Simulation summary

When Y<sub>4</sub>ScNi<sub>2</sub>BiF in I4/mcm, tetragonal is calculated with DFT (r2SCAN), the volume is 22.3 Å³ per atom.